DFT results

When NbW<sub>3</sub>CN<sub>3</sub> [Pmm2] is calculated with DFT-PBEsol, the electron-phonon resistivity at 300 K is 21.6 uOhm cm.